[r²SCAN] Te2Se [C2]: calculated min. direct gap = 0.246 eV